Compound  Symmetry  Theory  Result
tetragonal CdSb₂  I4₁22  the study of doping limits (r2SCAN+rVV10, against HSE06's band edges)  n-type doping limit below the conduction-band bottom -0.65 eV; p-type doping limit above the valence-band top 0.30 eV
hexagonal Ca₃TeSe₂  P6₃/mmc  the study of doping limits (r2SCAN+rVV10, against HSE06's band edges)  n-type doping limit below the conduction-band bottom -1.06 eV; p-type doping limit above the valence-band top -0.67 eV; higher doping limit -0.67 eV
tetragonal Sr₂SnO₄ (strontium orthostannate)  P4₂/ncm  the study of doping limits (r2SCAN, against HSE06's band edges)  n-type doping limit below the conduction-band bottom 0.17 eV; p-type doping limit above the valence-band top 0.95 eV
MgZn3TeS3  Pmn21  the study of doping limits (r2SCAN+rVV10, against HSE06's band edges)  n-type doping limit below the conduction-band bottom 0.64 eV; p-type doping limit above the valence-band top -0.02 eV
triclinic Bi₄Ta₃IO₁₆  P1  the study of doping limits (r2SCAN+rVV10, against HSE06's band edges)  n-type doping limit below the conduction-band bottom 2.08 eV
monoclinic Mg₉HgAl₄Se₁₆  C2  the study of doping limits (r2SCAN, against HSE06's band edges)  n-type doping limit below the conduction-band bottom 0.91 eV; p-type doping limit above the valence-band top 0.65 eV; lower doping limit 0.65 eV
monoclinic Ag₂HgSnSe₂S₂  C2  the study of doping limits (r2SCAN+rVV10, against HSE06's band edges)  n-type doping limit below the conduction-band bottom -0.05 eV; p-type doping limit above the valence-band top 0.29 eV; higher doping limit 0.29 eV
tetragonal Pt₂SeS  P4̄m2  the study of doping limits (r2SCAN, against HSE06's band edges)  n-type doping limit below the conduction-band bottom -0.26 eV; p-type doping limit above the valence-band top -0.52 eV
AlSbO4  I41md  the study of doping limits (r2SCAN, against HSE06's band edges)  n-type doping limit below the conduction-band bottom -0.01 eV
stannite Ag2CdGeSe4  I-42m  the study of doping limits (r2SCAN+rVV10, against HSE06's band edges)  n-type doping limit below the conduction-band bottom 0.15 eV; p-type doping limit above the valence-band top 0.18 eV; higher doping limit 0.18 eV
rhombohedral Bi₃ScS₆  R3̄  the study of doping limits (r2SCAN+rVV10, against HSE06's band edges)  n-type doping limit below the conduction-band bottom 0.41 eV; p-type doping limit above the valence-band top 0.62 eV
trigonal Sn₂GeO₆  P321  the study of doping limits (r2SCAN, against HSE06's band edges)  n-type doping limit below the conduction-band bottom -2.05 eV; p-type doping limit above the valence-band top 1.39 eV
monoclinic Li₂LuYTe₄  P2/m  the study of doping limits (r2SCAN+rVV10, against HSE06's band edges)  n-type doping limit below the conduction-band bottom -0.60 eV
cubic PbMg₇S₈  F4̄3m  the study of doping limits (r2SCAN, against HSE06's band edges)  n-type doping limit below the conduction-band bottom 0.88 eV
K4LiCuAs2  C2/m  the study of doping limits (r2SCAN, against HSE06's band edges)  n-type doping limit below the conduction-band bottom -0.21 eV
rhombohedral In₂TeSe₂  R3m  the study of doping limits (r2SCAN+rVV10, against HSE06's band edges)  n-type doping limit below the conduction-band bottom -0.62 eV
Li2TeS3  P21/c  the study of doping limits (r2SCAN, against HSE06's band edges)  n-type doping limit below the conduction-band bottom 0.14 eV
rhombohedral WBSe₃  R3m  the study of doping limits (r2SCAN+rVV10, against HSE06's band edges)  n-type doping limit below the conduction-band bottom -0.60 eV
orthorhombic InSnS₂Cl  Pnma  the study of doping limits (r2SCAN+rVV10, against HSE06's band edges)  n-type doping limit below the conduction-band bottom 1.52 eV
orthorhombic Zn₄PSeSCl  Pmmn  the study of doping limits (r2SCAN+rVV10, against HSE06's band edges)  n-type doping limit below the conduction-band bottom 1.15 eV; p-type doping limit above the valence-band top 0.30 eV; lower doping limit 0.30 eV
monoclinic La₁₅CuO₂₄  C2  the study of doping limits (r2SCAN, against HSE06's band edges)  n-type doping limit below the conduction-band bottom 0.76 eV
cubic SnGe₇  P4̄3m  the study of doping limits (r2SCAN+rVV10, against HSE06's band edges)  n-type doping limit below the conduction-band bottom -0.75 eV
alpha-AgVO3  C2/c  the study of doping limits (r2SCAN, against HSE06's band edges)  n-type doping limit below the conduction-band bottom 1.22 eV
monoclinic LiSc₂(SH)S₃  Pm  the study of doping limits (r2SCAN, against HSE06's band edges)  n-type doping limit below the conduction-band bottom 1.37 eV
tetragonal Ba₄In₂Te₂S₅  P4/mbm  the study of doping limits (r2SCAN+rVV10, against HSE06's band edges)  n-type doping limit below the conduction-band bottom 0.37 eV; p-type doping limit above the valence-band top 0.32 eV
AgZn6AlTe2S6  Cm  the study of doping limits (r2SCAN, against HSE06's band edges)  n-type doping limit below the conduction-band bottom 0.97 eV; p-type doping limit above the valence-band top 0.92 eV; lower doping limit 0.92 eV
orthorhombic Bi₄Se₃S₃  Pmc2₁  the study of doping limits (r2SCAN+rVV10, against HSE06's band edges)  n-type doping limit below the conduction-band bottom 0.08 eV; p-type doping limit above the valence-band top 0.35 eV
monoclinic KSbS₂  C2/c  the study of doping limits (r2SCAN, against HSE06's band edges)  n-type doping limit below the conduction-band bottom 0.46 eV
hexagonal gallium nitride  -  the study of doping limits (r2SCAN, against HSE06's band edges)  n-type doping limit below the conduction-band bottom -1.29 eV; p-type doping limit above the valence-band top 0.07 eV
orthorhombic Ba₂BiInS₅  Cmc2₁  the study of doping limits (r2SCAN+rVV10, against HSE06's band edges)  n-type doping limit below the conduction-band bottom 0.36 eV
orthorhombic In₃GaN₄  Pmn2₁  the study of doping limits (r2SCAN, against HSE06's band edges)  n-type doping limit below the conduction-band bottom -2.36 eV; p-type doping limit above the valence-band top 0.13 eV
CuInMo2O8  C2/c  the study of doping limits (r2SCAN, against HSE06's band edges)  n-type doping limit below the conduction-band bottom 0.53 eV; p-type doping limit above the valence-band top 0.10 eV